According to DFT (r2SCAN), the Hf3UC4(001) surface (space group C2/m) has a surface energy γ of 0.96 J/m2.
According to DFT (r2SCAN), the Ga2IrCa3Ba3(11-20) surface (space group P-62m) has a surface energy γ of 0.45 J/m2.
At the DFT (r2SCAN) level, the AlRu2FeSc2(112) surface (space group Cmcm) shows a surface energy γ of 1.99 J/m2.
At the DFT (r2SCAN) level, the ZnLiSiPN4(101) surface (space group I-4) shows a surface energy γ of 2.07 J/m2.
At the DFT (r2SCAN) level, the WVC2(10-11) surface (space group P63/mmc) shows a surface energy γ of 2.87 J/m2.
At the r2SCAN+rVV10 level, the Mo13N24(0001) surface (space group R-3m) shows a surface energy γ of 2.23 J/m2.
According to DFT (r2SCAN), the (21-30) surface of LaNiAl (space group P-62m) (no spin) has a surface energy γ of 1.17 J/m2.
According to r2SCAN+rVV10, the HfGe8Si3Se24(2-11) surface (space group P1) has a surface energy γ of 0.53 J/m2.
At the r2SCAN+rVV10 level, the GaIn4Mg10Na5Te20(100) surface (space group P21) shows a surface energy γ of 0.38 J/m2.
According to DFT (r2SCAN), the (140) surface of Ca2VSbO6 (space group Cmc21) has a surface energy γ of 0.54 J/m2.
At the DFT (PBEsol) level, the (021) surface of Hf3GeSi5 (space group Cmcm) shows a surface energy γ of 1.53 J/m2.
At the DFT (r2SCAN) level, the Be2CdCaF8(103) surface (space group I-4) shows a surface energy γ of 0.65 J/m2.